First-principles data

Nb2Pt2S7Br (P3m1), middle pair | r²SCAN+D3(BJ) | unit-cell edge length a: 7.010 Å | c-axis lattice parameter: 11.13 Å | minimum Br–Br separation: 4.872 Å
cubic bismuth selenide (Bi₅Se₈) (F4̄3m) | r2SCAN | unit-cell edge length a: 12.07 Å | crystal density: 6.331 g/cc | mean NN distance: 2.800 Å | shortest interatomic contact: 2.726 Å